DFT-HSE06 run on Ca2SrAs2P (Amm2, orthorhombic) finished: mixing energy relative to Ca3As2P and Sr3As2P in the P-62m structure = 10.10 meV/atom